Calculated properties

r²SCAN+rVV10 gives one Re atom on free-standing monolayer 1H-MoS2 with three empty S columns about one ring (where it lands) a q_Bader(Re) of -0.28 e, a Hirshfeld spin population of Re, N↑ − N↓ of 0.28 μ_B, a N↑ − N↓ of 1 μ_B and a shortest Re-Mo distance of 2.38 Å.